Calculated properties

An O atom (bonded to 1 In and 2 Zn; 3.40 Å from the defect) at an O vacancy (charge 0; the missing O was bonded to 2 In and 1 Zn; nearest metals Zn at 1.7 Å, In at 1.8 Å, In at 2.2 Å, Zn at 2.7 Å and Zn at 3.1 Å) in amorphous InGaZnO4 was studied in LAK on r²SCAN geometries (remark: such values missed their lab check; a learned potential made the glass), where its ¹⁷O NMR quadrupolar coupling parameter C_Q equals 4.18 MHz. One N2 molecule in amorphous SiO2 of ordinary density, built by bond switching (at one cell's lowest site, centred 2.82 Å from the nearest atom of the undisturbed glass, closest contact N to O 2.89 Å, at rest) was studied in r²SCAN+rVV10 (remark: the glass is a bond-switching model), where its overall charge on the molecule by Bader partitioning equals -0.01 e, its molecular bond length equals 1.111 Å, its maximum atomic displacement of the glass equals 0.09 Å and its strain energy E$_{strain}$ of the host glass equals 0.02 eV. Within DFT (r2SCAN), orthorhombic Pca2₁ HfO$_{2}$ ((111) film, biaxial strain ε = -1%, lowest-lying unconstrained +P to −P path found, 32 f.u.) (remark: not checked against measurements) is found to have a ferroelectric switching barrier of 42.0 meV per formula unit.